Calculated properties

Ti4VCrN6 in C2/m, neutral N vacancy (next to 1 Cr, 3 Ti and 2 V), 24-atom cell | r²SCAN | density of states within about 0.4 eV of the Fermi level: 0.441 states/eV per atom | spin polarisation near the Fermi level: 6.95 % | net spin moment of the cell: 6.832 μB | largest spin moment on one atom: 2.404 μB
Ag3NaS2Se2Zr in No. 35 | HSE06 | bulk modulus: 30 GPa
Sb2SnZn2 in No. 108 | PET-MAD-S 1.6 (machine-learned potential) | bulk modulus: 51 GPa
FeTaZr2 in No. 99 | PBEsol (remark: without LO-TO splitting) | top optical phonon: 210 cm⁻¹
K5AuP2 in R-3m, (11-20) surface, 13.9 Å film | r²SCAN (remark: doubtful: it includes the strain energy of another functional's geometry) | surface energy: 0.43 J/m²
CrRh in No. 123, (110) face, 7.4 Å thick | r2SCAN+rVV10 (remark: doubtful: it includes the strain energy of another functional's geometry) | surface energy: 2.00 J/m²
Mg4Zn3 in No. 191, neutral Zn vacancy (VZn), 42-atom cell, Zn-rich growth conditions | rev-vdW-DF2 (remark: doubtful: it includes the strain energy of another functional's geometry) | defect formation energy: 0.42 eV
ordered Mg0.5Hg0.5S in No. 33, (100) face, 3.5 Å thick | HSE06 | mean distance to the nearest neighbour: 2.388 Å | distance between the film's outermost nuclei: 1.819 Å | shortest distance between two atoms: 2.361 Å